First-principles data

crystal & symmetry & system & theory & remark & total magnetic moment per atom [μ_B/atom] & observed \\
\hline
rhombohedral NiAlF6 & R-3, #148 & - & HSE & doubtful: the run may have ended in a false, metastable or unconverged electronic or spin state & 0.12 & - \\
orthorhombic CoNi6Cu5 & Immm, #71 & - & GGA-PBEsol & - & 0.34 & - \\
monoclinic MnBPb & P2_1/m, #11 & spins up-up-down-down & HSE12s & - & 0.00 & - \\
monoclinic CrSbS2 & C2/m, #12 & - & HSE12s & - & 0.00 & - \\
Gd2Sn2O7 & Fd-3m & - & r²SCAN & - & 1.27 & - \\
cubic VPd3 & Pm-3m, #221 & +1.5% uniaxial strain along [001] & GGA-PBEsol & - & 0.31 & - \\
monoclinic Cu2MnSiS3Se & Cm, #8 & at 7.5 GPa & LDA & - & 0.62 & - \\
Hf4Mn & Ibam & +0.5% biaxial strain in the (001) plane & GGA-PBEsol & - & 0.13 & - \\
trigonal CrVZrN3 & P3m1, #156 & - & PBEsol+SOC & - & 0.37 & - \\
cubic Co3As & Pm-3n, #223 & - & GGA-PBEsol & - & 1.02 & - \\
trigonal Fe2Al3 & P-3m1, #164 & on the lattice of Fe2Ga3 & r²SCAN & - & 0.86 & - \\
orthorhombic CrTiF5 & Immm, #71 & - & r²SCAN & - & 0.71 & CrTiF5 (C2/c): saturation moment per atom = 0.254 μB \\